Computed values

| formula | symmetry | system | method | remark | result |
|---|---|---|---|---|---|
| Cd4SeS3 | Pmn21 | holmium atom occupying a cadmium lattice site, Wyckoff position 2a at (0, 0.16, 0), chemical potentials most favourable to the defect | r2SCAN+rVV10 with HSE06 band edges | - | formation energy with Fermi level at valence band top (charge +1) -0.69 eV; formation energy with Fermi level at valence band top (charge 0) 1.33 eV |
| anatase titanium dioxide | I41/amd | yttrium atom occupying a titanium lattice site complexed with a magnesium atom occupying a titanium lattice site | r2SCAN | the host may rearrange around Mg_Ti–Y_Ti(0) | transition level above valence band (0/-1) 0.60 eV |
| Ga4AlSb5 | R3m | silicon atom occupying an aluminum lattice site, growth conditions most conducive to defect formation | r2SCAN+rVV10 with HSE06 band edges | - | formation energy with Fermi level at valence band top (charge +1) 0.28 eV; formation energy with Fermi level at valence band top (charge 0) 1.24 eV; formation energy with Fermi level at valence band top (charge -1) 2.57 eV |
| C | Fd-3m | Ge on C's site next to a vacancy of C | HSE06 | - | net spin moment (charge +1) 1 μB; net spin moment (charge 0) 2 μB; net spin moment (charge -1) 1 μB; net spin moment (charge -2) 0 μB |
| α-tellurium dioxide | - | tin atom occupying a tellurium lattice site, growth conditions most conducive to defect formation | r2SCAN with HSE06 band edges | further charges may be stable | formation energy with Fermi level in mid gap 2.20 eV |
| gallium(III) sulfide (Ga2S3) | Imm2 | zinc atom occupying a gallium lattice site | r2SCAN with HSE06 band edges | further charges may be stable | emission width at 300 K (electron capture at charge 0) 0.43 eV |
| ErPS(001) surface | Pnma | terminated by 2 S, with Er beneath | r2SCAN | - | outer atoms move out from slab middle (S) 0.08 Å |
| W2N | P63/mmc | (10-11) surface, ending in N over W | r2SCAN | - | work function 4.66 eV |
| CaV0.75Mn0.25O3 | Pnma | random-alloy phase | r2SCAN+U | - | mixing energy -7.2 meV/atom; interaction parameter -0.193 eV per shared site; net spin moment 0.00 μB/atom; density 4.30 g/cm³; volume above Vegard's law 1.6 % |
| elpasolite Cs2LiLuCl6(100) surface | - | terminated by half a plane of Cs2Cl2, with LiLuCl4 beneath, from the bulk band edges | HSE06 | - | electron affinity 0.29 eV |
| BiGaO3 | Pcca | O vacancy, site 4c at 0 0.36 0.25, in the growth that favours it most | r2SCAN with HSE06 band edges | further charges may be stable; The perfect crystal gains by a distortion that a defect or a carrier set off in another calculation, so it is probably unstable at 0 K, and these numbers are for the undistorted form | formation energy with Fermi level at valence band top (charge +2) -3.37 eV; formation energy with Fermi level at valence band top (charge 0) 2.27 eV |
| CaTi2O5 | Pbam | F on O's site, site 4f at 0 0.5 0.29, in the growth that favours it most | r2SCAN with HSE06 band edges | further charges may be stable | formation energy with Fermi level at valence band top (charge +1) -3.51 eV |
| RuGa3(001) surface | P42/mnm | Ga-terminated, with Ga beneath, from the bulk band edges | HSE06 | - | electron affinity 3.46 eV |
| bixbyite indium oxide | Ia-3 | calcium–vacancy pair moving on the indium sublattice, q = -4 | HSE06 | The guest and the vacancy have formal charges of one sign, so they may repel, and be kept together only by the definition | migration barrier (in all three dimensions) 2.11 eV; top of the highest hop in which the guest moves 1.86 eV |
| TiAl3-type NbGa3(112) surface | - | NbGa3-terminated, with NbGa3 beneath | r2SCAN | - | tensile surface stress averaged over directions 3.1 N/m |
| Cu12Sb3AsS16(100) surface | Amm2 | Cu2S2-terminated, with CuAsS2 beneath | r2SCAN | - | work function 5.75 eV |
| AgSbBr4 | C2/c | - | r2SCAN+rVV10 | - | layer electron affinity 4.02 eV; layer thickness between outermost nuclei 6.08 Å; layer spacing in the crystal 7.87 Å; shortest contact between layers 3.82 Å |
| Cd0.625Sn0.375S | P63mc | random alloy | r2SCAN+rVV10 | The cell didn't keep the structure that is given, since its atoms moved up to 1.9 Å from their sites and it was strained by 5%, so its values are those of a distorted form | mean lengths of the given structures bonds (Cd–S) 2.55 Å; mean lengths of the given structures bonds (Sn–S) 2.81 Å |
| epsilon-nickel nitride | - | dilute oxygen atom occupying a nitrogen lattice site | r2SCAN | - | heat of solution at saturation 1.92 eV; change of volume 2.0 Å³ per solute atom |
| Cs2KMn3F12(111) surface | C2/c | terminated by CsF (out of CsF2), with F, CsF (out of CsF2) and F beneath and, on the other side, terminated by F (out of CsF2), with F (out of CsF2) and 2 F beneath | r2SCAN+U | - | mean surface energy 0.32 J/m²; mean tensile surface stress averaged over directions 0.3 N/m |
| aluminum nitride (AlN) | Fm-3m | nitrogen vacancy defect | r2SCAN with HSE06 band edges | - | transition level above valence band (0/-2) 5.14 eV; transition level below conduction band (0/-2) 0.91 eV |
| SmCu4Ag | F-43m | (100) surface, ending in half a plane of Ag over 2 Cu | r2SCAN | - | work function 4.22 eV |
| FeSeS(001) surface | Pmn21 | S-terminated, with Fe beneath, from the bulk band edges | HSE06 | - | electron affinity 4.66 eV |
| Ba6SrZr(BO3)6 | R-3 | Li on Sr's site, in the growth that favours it most | r2SCAN with HSE06 band edges | further charges may be stable | formation energy with Fermi level at valence band top (charge 0) 2.08 eV; formation energy with Fermi level at valence band top (charge -1) 3.60 eV |